Calculated properties

Na3BiSc2Se6 [C2/m] | r²SCAN | electron density of states mass: 1.8 m_e | effective density of conduction states at 300 K: 6.2e+19 per cm³ | distance to the next conduction band: 0.04 eV | hole mass: 1.2 m_e | hole density of states mass: 5.8 m_e | effective density of valence states at 300 K: 3.5e+20 per cm³
Tl2CdGeSe4 [I-42m] | r²SCAN+rVV10 | electron density of states mass: 0.55 m_e | effective density of conduction states at 300 K: 1e+19 per cm³ | distance to the next conduction band: 0.86 eV | hole mass: 0.58 m_e | hole density of states mass: 0.80 m_e | effective density of valence states at 300 K: 1.8e+19 per cm³
monoclinic K₃PaGe₂Te₆ [C2/m] | r²SCAN+rVV10 | electron density of states mass: 23 m_e | effective density of conduction states at 300 K: 2.8e+21 per cm³ | distance to the next conduction band: 0.05 eV | hole mass: 1.1 m_e | hole density of states mass: 3.5 m_e | effective density of valence states at 300 K: 1.6e+20 per cm³
C15H14O6 [P21] | r²SCAN+rVV10 | electron density of states mass: 7.0 m_e | effective density of conduction states at 300 K: 4.7e+20 per cm³ | distance to the next conduction band: 0.00 eV | hole mass: 14 m_e | hole density of states mass: 11 m_e | effective density of valence states at 300 K: 9.3e+20 per cm³
tetragonal LiAcOBr₂ [P4/nmm] | r²SCAN | electron density of states mass: 1.2 m_e | effective density of conduction states at 300 K: 3.4e+19 per cm³ | distance to the next conduction band: 0.55 eV | hole mass: 2.9 m_e | hole density of states mass: 3.8 m_e | effective density of valence states at 300 K: 1.9e+20 per cm³
monoclinic FrFeSe₂ [C2/c] | r²SCAN+rVV10 | electron density of states mass: 5.3 m_e | effective density of conduction states at 300 K: 3e+20 per cm³ | distance to the next conduction band of its spin: 0.03 eV | hole mass: 1.2 m_e | hole density of states mass: 1.6 m_e | effective density of valence states at 300 K: 5e+19 per cm³
tetragonal ordered PtSe₀.₂₅S₀.₇₅ [P4̄m2] | r²SCAN | electron density of states mass: 0.97 m_e | effective density of conduction states at 300 K: 2.4e+19 per cm³ | distance to the next conduction band: 0.64 eV | hole mass: 0.88 m_e | hole density of states mass: 3.5 m_e | effective density of valence states at 300 K: 1.7e+20 per cm³
monoclinic La₂TcO₆ [P2₁/c] | r²SCAN | electron density of states mass: 1.3 m_e | effective density of conduction states at 300 K: 3.6e+19 per cm³ | distance to the next conduction band of its spin: 0.10 eV | distance to the conduction bottom of the other spin: 0.36 eV | hole mass: 5.4 m_e | hole density of states mass: 4.4 m_e
monoclinic Li₂CaZrS₄ [P2/m] | r²SCAN | electron density of states mass: 0.86 m_e | effective density of conduction states at 300 K: 2e+19 per cm³ | distance to the next conduction band: 1.44 eV | hole mass: 1.0 m_e | hole density of states mass: 3.2 m_e | effective density of valence states at 300 K: 1.5e+20 per cm³
KInBr3 [P-3] | r²SCAN+rVV10 | electron density of states mass: 0.92 m_e | effective density of conduction states at 300 K: 2.2e+19 per cm³ | distance to the next conduction band: 0.60 eV | hole mass: 3.0 m_e | hole density of states mass: 3.2 m_e | effective density of valence states at 300 K: 1.4e+20 per cm³
triclinic LiUO₂(PO₄) [P1̄] | r²SCAN | electron density of states mass: 25 m_e | effective density of conduction states at 300 K: 3.2e+21 per cm³ | distance to the next conduction band: 0.16 eV | hole mass: 4.9 m_e | hole density of states mass: 4.6 m_e | effective density of valence states at 300 K: 2.5e+20 per cm³
orthorhombic NaBaEuSi₃O₉ [P2₁2₁2₁] | r²SCAN | electron density of states mass: 20 m_e | effective density of conduction states at 300 K: 2.3e+21 per cm³ | distance to the next conduction band of its spin: 0.00 eV | distance to the conduction bottom of the other spin: 3.78 eV | hole mass: 36 m_e | hole density of states mass: 11 m_e
monoclinic K₂Li₂ThS₄ [C2/m] | r²SCAN | electron density of states mass: 2.0 m_e | effective density of conduction states at 300 K: 7e+19 per cm³ | distance to the next conduction band: 0.75 eV | hole mass: 2.9 m_e | hole density of states mass: 4.3 m_e | effective density of valence states at 300 K: 2.3e+20 per cm³
trigonal MnGeTeO₆ [P312] | r²SCAN+U | electron density of states mass: 0.37 m_e | effective density of conduction states at 300 K: 5.7e+18 per cm³ | distance to the next conduction band of its spin: 1.36 eV | hole mass: 13 m_e | hole density of states mass: 15 m_e | effective density of valence states at 300 K: 1.4e+21 per cm³
triclinic AcTcO₄F₂ [P1] | r²SCAN | electron density of states mass: 10 m_e | effective density of conduction states at 300 K: 8.5e+20 per cm³ | distance to the next conduction band: 0.02 eV | hole mass: 7.4 m_e | hole density of states mass: 13 m_e | effective density of valence states at 300 K: 1.2e+21 per cm³
rhombohedral RaSrTe₂ [R3̄m] | r²SCAN+rVV10 | electron density of states mass: 0.95 m_e | effective density of conduction states at 300 K: 2.3e+19 per cm³ | distance to the next conduction band: 2.13 eV | hole mass: 0.75 m_e | hole density of states mass: 0.93 m_e | effective density of valence states at 300 K: 2.2e+19 per cm³